formula & space group & case & functional & remark & result & expt. \\
\hline
Tl2TeO2F4 & I4/m & - & LDA & doubtful: it includes the strain energy of another functional's geometry & heat of formation -1.7 eV per atom & - \\
tetragonal Mn$_3$Rh & P-4m2 & [001]–[110] shear strain: +1.8% & r²SCAN & - & mean density of states in a window of roughly ±0.4 eV centred on E$_F$ 0.639 states/eV per atom; maximum atom-resolved spin moment 3.336 Bohr magnetons & unstrained Mn3Rh (phase not stated): ordered moment = 3.6 μB (for Mn, 77 K, neutron diffraction) \\
B4BiAsSb2 & Amm2 & - & r2SCAN0 & - & calculated band-gap energy 1.7 eV & - \\
C18H4F4N4Te4 & P-1 & - & LDA & doubtful: it relaxed to a cell whose proportions differ from the given one's by over 8% & average volume per atom 13 Å3/atom & - \\
trigonal Nb$_2$W$_4$Mo$_3$ & P-3m1 & - & RPA@r2SCAN & - & heat of formation 0.0 eV per atom & - \\
tetragonal NaClF & I4/mmm & - & B1WC & - & calculated band-gap energy 3.5 eV & - \\
Li2CN2 & I4/mmm & -0.5% biaxial strain in the (001) plane & HSE06@PBE & - & calculated band-gap energy 4.8 eV & - \\
tetragonal LiO$_2$Br & P4$_2$/ncm & with the lattice vectors of LiO$_2$Cl & rev-vdW-DF2 & - & mean distance to the closest neighbouring atom 1.827 Å; mean bond length between the Br site and its 2 nearest neighbours 1.782 Å & - \\